Sc$_{3}$Ni$_{4}$Zn$_{2}$ (C2/m) by vdW-DF => atomic volume 15.7 A^3/atom
Cs2CuMnI5Cl (Fmm2), spins parallel by DFT (LDA) => atomic volume 32.8 A^3/atom
Pd$_{2}$Cu$_{13}$ (P$\bar{1}$), biaxial ε$_{∥}$ = +1.5%, (001) plane by PET-OMat-S (machine-learned potential) => atomic volume 12.5 A^3/atom
Ga$_{2}$SeTe$_{2}$ (Imm2), +2.25% strain applied along the [100] axis by PET-OMAD-S+D3(BJ) (machine-learned potential) => atomic volume 27.2 A^3/atom
Ge$_{3}$Nb$_{3}$N$_{4}$O$_{6}$ (Amm2) by SevenNet-0 (machine-learned potential) => atomic volume 12.2 A^3/atom
CoNiCu$_{9}$Al (P3m1) by PET-OMat-S (machine-learned potential) => atomic volume 11.8 A^3/atom
LiNbRuPb (F$\bar{4}$3m) by GAM => atomic volume 16.7 A^3/atom
Ta$_{5}$Sb (P$\bar{6}$2m) by MS-B86bl => atomic volume 18.4 A^3/atom
ordered Sr$_{0.5}$Ca$_{0.5}$ZrO$_{3}$ (P4/mmm) by MACE-MPA-0 (machine-learned potential) => atomic volume 14.6 A^3/atom
BaTiH$_{4}$ (R$\bar{3}$m) by HISS => atomic volume 11.6 A^3/atom
InGa3P2Sb2 (Cmm2), +1.5% uniaxial strain along [100] by PET-OMat-S (machine-learned potential) => atomic volume 26.9 A^3/atom
Cs2SeI6 (Fm-3m) by r2SCAN+D3(BJ)-ATM => atomic volume 42.7 A^3/atom
Na$_{2}$La$_{2}$SbCl$_{5}$ (I4/mmm) by PBEsol+D3(BJ) => atomic volume 31.4 A^3/atom
ZrSiC2 (P3m1), +0.75% biaxial strain in the (0001) plane by DFT (r2SCAN) => atomic volume 13.5 A^3/atom
Cd$_{6}$S$_{2}$Se$_{3}$Te (Pm), +1.6% strain applied along the [001] axis by PET-MAD-S 1.6 (machine-learned potential) => atomic volume 28.8 A^3/atom
ZnBi$_{2}$ (P6/mmm) by SevenNet-0 (machine-learned potential) (remark: doubtful: it relaxed to a cell whose proportions differ from the given one's by over 8%) => atomic volume 29.8 A^3/atom